MoS3⁺(g) dissociating from its rearranged geometry to MoS2(g) and S⁺(g) was studied in ωB97M-V//ωB97X-D3(BJ) (remark: not checked against measurements; unsure, as CCSD(T) disagrees; the double hybrid and the other functionals disagree; spin-contaminated), where its dissociation energy at 0 K equals 6.07 eV.
Within rev-vdW-DF2, the decomposition of surface-bound CHCHC(CHC)CHC to surface-bound CCHC(CHC)CHC and hydrogen adatom on Co(0001) (remark: this method missed its lab check) is found to have an activation barrier relative to the adsorbed reactant of 0.52 eV.
The Re_Si defect in zinc-blende SiGe (ordered compound, not a random alloy, M_tot(q = 0) = 1 μB, M_tot(q = -1) = 0 μB) was studied in HISS (remark: such barriers missed their lab check, and real ones can be far lower), where its classical electron-capture energy barrier from the crossing of the configuration-coordinate curves, initial charge 0 equals 1.67 eV, its Eb (Marcus), electron capture, q = 0 equals 1.82 eV and its Marcus barrier for valence-band hole capture by the -1 charge state equals 2.01 eV.
Within RPBE//rev-vdW-DF2, the reaction Si2H6* → 2 SiH3* on Mo(110) precovered with 8.0 O per nm² (1.12 nm² cell) (remark: the layer rearranges into a higher form than its reference, and a lower one may exist; an adsorbed state may be short-lived) is found to have an activation energy of the reverse reaction from the separately adsorbed products of 0.95 eV.
gas-phase negative ion formation via e⁻ + HfCl3(O2CH) → HfCl2(O2CH)⁻ + Cl was studied in PBE0-D3(BJ)//ωB97X-D3(BJ) (remark: not checked against measurements), where its Eth (thermochemical, 0 K) equals 4.08 eV.
Within rev-vdW-DF2//r2SCAN+rVV10, acetylacetone (enol) adsorbed on dried amorphous SiO2, with strained, exposed Si and 1.4 free OH per nm² (coverage 0.69 per nm², reacted: split into C5H7O2 (on Si) and H (on O), 1 O-H bond opened) (remark: the same calculation in r2SCAN+rVV10 missed its lab check; one small patch, and a learned potential made the glass; the surface is metastable, as it has a lower form; other products may be lower) is found to have an E_ads for reactive adsorption from the gas phase (negative if exothermic) of -2.26 eV.
Within LAK on r2SCAN geometries, an O atom (bonded to 2 In and 2 Zn at 1.95 to 2.25 Å) in amorphous In-Zn oxide (In:Zn = 1:3) (defect-free, quenched sample 1) (remark: such values missed their lab check; a learned potential made the glass) is found to have a NQCC C_Q for ¹⁷O of 3.65 MHz.
Within r²SCAN, a free-standing 1.1 nm thick (100) film of CoSi in P213 (20 atomic layers, both faces Co/Si-terminated and cut 0.87 Å above the next Co/Si layer, 300 K, current along the more conductive in-plane <100> axis) (remark: not checked against measurements; magnetic here, unlike the bulk, perhaps spuriously; functionals differ widely on its moments) is found to have a Sharvin conductance per width GSh/W at a Fermi-level offset of -0.2 eV of 3.82 G₀/nm, a Sharvin conductance per width GSh/W at a Fermi-level offset of -0.1 eV of 3.48 G₀/nm, a Sharvin conductance per width GSh/W at a Fermi-level offset of +0.1 eV of 4.44 G₀/nm and a Sharvin conductance per width GSh/W at a Fermi-level offset of +0.2 eV of 3.41 G₀/nm.
An O atom (bonded to 1 In, 1 Ga and 1 Zn; 3.01 Å from the defect) at interstitial H (charge -1; as H on metal; nearest metals Ga at 1.6 Å, Zn at 1.7 Å, In at 2.9 Å, Zn at 3.0 Å and Zn at 3.5 Å) in InGaZnO4 in the amorphous phase was studied in r²SCAN (remark: such values missed their lab check; a learned potential made the glass; usually not the lowest form at this charge; includes a lasting rearrangement of the glass), where its NQCC C_Q for ¹⁷O equals 5.23 MHz and its electric field gradient asymmetry parameter equals 0.14.
Within rev-vdW-DF2, TaH3(cyclo[CCHCHCHCH])Cp adsorbed on Si-terminated TaSi2(10-12) (remark: this method missed its lab check) is found to have a formation energy, ΔE_form, using solid Ta, CH4 gas and H2 gas as references of 9.17 eV.
The Mo_Ga defect in GaN (q = +1, S = 2/2, without phonon–carrier scattering, n_def = 1×10²⁰ cm⁻³) was studied in PBEsol (partly with r2SCAN force constants) + T-matrix and Boltzmann transport (remark: the same calculation in r2SCAN missed its lab check on dopants that give free carriers; the defect's scattering is probably a little low; leaves out scattering by the defect's spin or reorientation; from a small supercell, whose images affect the defect strongly), where its 300 K lattice thermal conductivity k⊥c equals 135 W/mK and its κph(300 K) along c equals 120 W/mK.
One NO molecule in hydrogenated amorphous silicon carbonitride (SiCN:H) with 39% H (modelled as Si36N22C28H54) (at one cell's bottleneck, centred 2.06 Å from the nearest atom of the undisturbed glass, closest contact N to H 2.21 Å) was studied in PBE0-D3(BJ) on r2SCAN+rVV10 geometries (remark: not checked against measurements; the glass is a bond-switching model; the search can miss sites where the gas takes an electron or reacts; the barrier is only a lower bound for its path; the top is approximate, as no saddle converged), where its gas permeation barrier, taken as the maximum insertion energy along the easiest path through the glass with respect to the free gas equals 0.03 eV and its bottleneck energy of the easiest diffusion path through the glass, relative to the most stable site equals 0.28 eV.
Within r2SCAN+rVV10, the reaction Al (adatom) + As (top layer) → Al (top layer) + As (adatom) (an adatom's exchange into the top layer) on clean 2×1 Si(001) with all top-layer sites occupied by arsenic (2.36 nm² simulation cell) (remark: not checked against measurements) is found to have an E_rxn of 0.46 eV.
An O atom (bonded to H and C; accepting an H bond from N, donating an H bond to O) of intact adsorbed hexafluoroacetylacetone (enol) on β-Si3N4(0001) termination carrying 6.0 NH2 + 6.0 NH per nm² (adsorbed at an areal density of 0.67/nm²) was studied in r2SCAN+rVV10 (remark: at best metastable, as a reacted form is lower), where its length of the O–H bond equals 1.04 Å, its length of the O–C bond equals 1.37 Å, its r(H···A) as hydrogen-bond acceptor from N–H equals 2.26 Å, its d(H···O) of the donated H-bond equals 1.47 Å and its height relative to the topmost heavy atom of the surface before adsorption equals 1.7 Å.
The C_O defect in α-Al2O3 in R-3c, rhombohedral (charge 0, spin 1, about C2 symmetry, nucleus: Al with 5 O at 1.83 to 2.06 Å and 1 C at 2.09 Å, 2.09 Å from the atom with the most spin, mean of 2 alike) was studied in HSE06, where its net spin within the atom's Voronoi cell equals 0.064 electrons, its s-projected spin magnetization within the atom's PAW sphere equals 0.009 electrons, its p-projected spin magnetization within the atom's PAW sphere equals 0.021 electrons and its d-orbital spin population in the atom's PAW sphere equals 0.014 electrons.
electron-impact ion-pair formation from gas-phase GeH2Br2 giving GeHBr2⁺ and H⁻ was studied in ωB97M-V//ωB97X-D3(BJ) (remark: not checked against measurements), where its Eth (thermochemical, 0 K) equals 10.48 eV.
The V_O defect in β-Ga2O3 in C2/m, monoclinic (O sublattice position coordinated by 3 Ga atoms, mean separation 1.91 Å, total spin magnetization 0 μB (charge state +2), 1 μB (charge state +1), metastable state of the +2 defect) was studied in r²SCAN (remark: one charge is never the lowest (negative U); the host also self-traps holes; such energies were too low in their lab check), where its vertical emission energy for recombination of a valence band hole with the defect in charge state +1 equals 0.47 eV.
Within r2SCAN+rVV10, initially bare MgO(100) after substitution of 5.7 O per nm², each by 2 F (in-plane supercell area: 1.41 nm2) (remark: a rebuilt layer, which a real surface needn't reach) is found to have a number of severed backbonds in the slab cell of 4.
Within PBEsol on r2SCAN+rVV10 geometries, rutile-type TiO2 with 1 La and 1 V substituted on the Ti sublattice per 8-formula-unit cell (lowest-energy configuration in the search, zero-stress geometry, symmetry P1, a ≤ b along the parent rutile axes) (remark: not checked against measurements; the rutile cell is partly reconstructed) is found to have an average BEC of Ti along a of 5.21 e, a mean Born effective charge Z*bb of Ti of 5.23 e, a mean Z*cc(Ti) of 6.11 e, an average BEC of La along a of 4.35 e, a mean Born effective charge Z*bb of La of 4.19 e and a mean Z*cc(La) of 5.79 e.
Within r²SCAN, an O vacancy (charge +1; the missing O was bonded to 1 In and 2 Zn; nearest metals Zn at 1.8 Å, In at 1.9 Å, Zn at 1.9 Å, Zn at 2.9 Å and In at 3.0 Å) in In-Ga-Zn oxide (amorphous, 1:1:4 metal atomic ratio) (remark: not checked against measurements; a learned potential made the glass; this form is never the stable one in HSE06) is found to have a standard deviation of the complete electron paramagnetic resonance line shape from hyperfine coupling to indium, gallium and hydrogen nuclei of 119.4 mT, an RMS field spread σB of the whole In, Ga and H EPR hyperfine pattern about its center of gravity (largest single-nucleus contribution excluded) of 3.0 mT and a spin PR (fraction of the ~160-atom supercell) of 0.079.
the SiH adsorbate on Ir(111) was studied in rev-vdW-DF2, where its net Bader charge of the adsorbate equals 1.17 e, its adsorbate-induced work function change, one adsorbate per 1.03 nm² equals -0.32 eV and its highest adsorbate normal-mode frequency (harmonic approximation) equals 2122 cm^-1.
the aqueous [As(C3H2O4)(OH)4]⁻ ion (trigonal bipyramidal, singlet, ligand bound by 1 carboxyl O; ligand, in any protonation state: malonate) was studied in ωB97M-V/SMD//B3LYP-D4 with no outer waters, where its IAO partial charge of As equals 2.16 e, its intrinsic atomic orbital charge on the malonate ligand equals -1.43 e, its mean IAO partial charge on the OH ligands equals -0.43 e and its net atomic charge of the most positive H from IAO population analysis equals 0.426 e.
the gas-phase electron-impact dissociative ionization In(SiCl3)Cl2 + e⁻ → SiCl3⁺ + InCl2 + 2e⁻ was studied in PBE0-D3(BJ)//ωB97X-D3(BJ) (remark: not checked against measurements), where its Eth (thermochemical, 0 K) equals 10.38 eV.
Within r2SCAN+rVV10, brookite TiO2(001) (Pbca, free-standing slab, 3 cation layers) (clean slab, indexed to a 9.2 × 5.4 × 5.1 Å bulk cell) (remark: this method missed its lab check; it may have no barrier to the lower form; only metastable) is found to have a relative change in interlayer spacing from the bulk value for cation layers 1 and 2 (layer 1 at the surface, mean of the two faces) of -0.7 %.